DFT results

formula  space group  case  method  remark  mean atomic volume [A^3/atom]
cubic CaTiIrAl  F-43m  -  B1WC  -  16.3
orthorhombic InAsO4  C222_1  -  DFT-PBEsol  doubtful: it relaxed to a cell whose proportions differ from the given one's by over 8%  14.8
NiGeF4  Pmn21  -  CHGNet 0.3.0 (machine-learned potential)  -  14.3
tetragonal Mo4Ru2NiAl9  P4mm  -  HSE12s  -  14.3
AgScInAl  Pmmm  -  DFT-r2SCAN  -  19.4
C4N5O3  P-1  at 4.5 GPa  vdW-DF3-opt2  -  9.8
MgHg2Zn2Te5  C2221  -  PET-OMat-S (machine-learned potential)  -  33.4
trigonal TiVMo2N4  P3m1  -  optPBE-vdW  -  9.8